DFT results

N5 Ti3 V1 Zr1 (I4mm) | MACE-MPA-0 (machine-learned potential) | softest optical mode frequency at q = 0 (negative if unstable) 103.1 cm⁻¹